Calculated properties

Q: What does PBEsol give for the band of the Si-O stretch of OH bonded to Si (one mode per cell) at the reacting site after the step O-H* + MoO2Cl2 → O-MoO2Cl* + HCl on Si(100)-(2×1) with coadsorbed OH and H (one pair per dimer, all OH along one edge of the dimer row) (1.2 nm² cell) (remark: not checked against measurements; the product may have lower forms)?
A: The IR intensity per cell with the field normal to the surface is 22 km/mol.

Q: What does PBEsol give for the band of the C-C stretch of CH2 bonded to C and Si (mixed with the C-C stretch of CH3 bonded to C; rock of CH3 bonded to C; one mode per cell) at the reacting site after the step O-H* + O-Si(nPr)Cl2* → (O)2Si(nPr)Cl* + HCl (earlier: Si(nPr)Cl3 binds at O-H and loses Cl as HCl) on amorphous SiO2 with 4.1 OH per nm² (1.5 nm² cell) (remark: not checked against measurements; one small patch, and a learned potential made the glass; the product may have lower forms)?
A: The IR intensity per cell with the field normal to the surface is 0.4 km/mol.

Task: estimate the PBEsol result for the band of the O-H stretch of OH bonded to two Hf (the lower in wavenumber of 2 such; one mode per cell) at the reacting site before the step O-H* + O-HfCl3* → (O)2HfCl2* + HCl (earlier: HfCl4 binds at O-H and loses Cl as HCl) on HfO2 (amorphous, surface OH: 6.7 nm⁻²) (1.2 nm² cell) (remark: not checked against measurements; one small patch, and a learned potential made the glass).
Answer: IR intensity per cell with the field normal to the surface 3.9 km/mol

Q: What does PBEsol give for the band of the rock of NH2 bonded to Si (the higher in wavenumber of 2 such; 4 modes per cell) at the reacting site after the step N-MoF5* + N2H4 → N-MoF4(NHNH2)* + HF (earlier: MoF6 binds at N-H and loses F as HF; one surface proton had also moved) on β-Si3N4(0001) with 6.0 NH2 and 6.0 NH per nm² (1.5 nm² cell) (remark: not checked against measurements; the product may have lower forms)?
A: The IR intensity per cell with the field normal to the surface is 15 km/mol.